First-principles data

Compound	Case	Method	Remark	Oxygen 1s ionisation energy referred to the adsorbate-free surface's vacuum level after calibration against a single measured line [eV]	O 1s BE shift from the substrate signal [eV]
amorphous SiO2 with a surface OH density of 4.1 nm⁻²	O atom (in a molecule with no bond to the surface; bonded to C; accepting an H bond from O) of intact adsorbed EtCOOH, areal coverage of 0.69 per square nanometer	PBEsol ΔSCF on r2SCAN+rVV10 geometries	its lab check passed, but had no case like this; one small patch, and a learned potential made the glass; the surface is metastable, as it has a lower form	537.71	-0.45